{"formula": "(100) slab in vacuum with 6 cation layers cleaved from bulk θ-Al2O3 (space group C2/m)", "case": "indexed on a 11.8 × 2.9 × 5.6 Å cell, 2×1 cell, with 3 H2O taken up on each face per 33 Å² cell", "xc": "one-shot HSE06 on r2SCAN+rVV10 orbitals and geometries", "remark": "the same calculation in r2SCAN+rVV10 missed its lab check", "surface energy σ (mean of both faces, relative to the crystal and free H2O at 0 K) [J/m^2]": -0.20, "binding energy per adsorbed H2O relative to the pristine film (negative for favorable binding) [eV]": -0.594}
{"formula": "gaseous Zr(NMe2)4", "xc": "PBE0-D3(BJ)", "interatomic distance between the central zirconium atom and the nitrogen atom of the ligand [Å]": 2.047, "IAO atomic charge at the Zr centre [e]": 1.39, "q(Zr) of the central atom from Bader analysis [e]": 2.39}